When a missing sulfur atom (v$_\text{S}$) in Ag$_2$GeS$_3$ in Cc (4a position (0.14, 0.08, 0.4), optimal growth conditions for forming this defect) is calculated with r2SCAN with HSE06 band edges (remark: further charges may be stable), the formation energy at the VBM for charge state 0 is 0.68 eV.
We ran r2SCAN+rVV10 with HSE06 band edges on a niobium-for-tungsten substitution (Nb$_\text{W}$) in I-Cu$_2$WS$_4$ (growth conditions most conducive to defect formation) and found that its ΔH$_f$ (E$_F$ = E$_{VBM}$ + E$_g$/2) is 0.35 eV.
We ran r²SCAN on a MAX-phase V$_2$GaC(10$\bar{1}$0) slab (V$_2$Ga termination above 2 C) and found that its mean in-plane tensile surface stress is 1.6 N/m.
We ran r2SCAN with HSE06 band edges on C on N's site in Hf2ON2 in P1 (site 1a at 0.98 0.2 0.92) and found that its number of unpaired electrons in the +1 charge state is 2, its number of unpaired electrons in the 0 charge state is 1 and its number of unpaired electrons in the -1 charge state is 0.00.